Task: estimate the r2SCAN meta-GGA result for monoclinic Bi2Te3O10 (space group No. 15) (-0.75% (001) biaxial strain).
Answer: m_e* 2.35 m_0